r2SCAN+U gives Ca$_5$Mg$_4$V$_6$O$_{24}$ in I4$_1$22, no. 98 a density of 3.43 g/cm³ and an energy above competing phases of -36 meV/atom. r2SCAN+U predicts that WMoO$_6$ in P2$_1$/c, no. 14 has a density of 5.82 g/cm³ and an energy above competing phases of 4 meV/atom. DFT-r2SCAN gives PbSc3Te6 in C2/m a density of 5.35 g/cm³, an energy above competing phases of 103 meV/atom and a cohesive energy of 3.92 eV/atom. rev-vdW-DF2 gives Mg$_2$Cd$_2$Te$_3$I$_2$ in I-4m2, no. 119 a density of 4.56 g/cm³ and an energy above competing phases of 29 meV/atom. r2SCAN+rVV10 gives IrAsSe in Pca2$_1$, no. 29 (treated as non-magnetic) a density of 10.89 g/cm³ and a cohesive energy of 5.08 eV/atom. In the lab, IrAsSe (pyrite type, Pa-3) shows a density of 10.97 g/cm³ (298 K, X-ray density). DFT-PBEsol predicts that Ta$_3$V$_3$C in Fd-3m, no. 227 has a density of 12.03 g/cm³, an energy above competing phases of 22 meV/atom and a states at Fermi level of 0.89 per eV per atom. r2SCAN+rVV10 predicts that Sn$_3$Ta$_2$O$_6$ in P6$_3$/mcm, no. 193 has a density of 7.40 g/cm³, an energy above competing phases of 174 meV/atom, a cohesive energy of 6.13 eV/atom and a states at Fermi level of 0.17 per eV per atom. r2SCAN+rVV10 predicts that Cs7AgPb8 in Pa-3 has a density of 5.95 g/cm³, an energy above competing phases of 30 meV/atom and a cohesive energy of 2.42 eV/atom.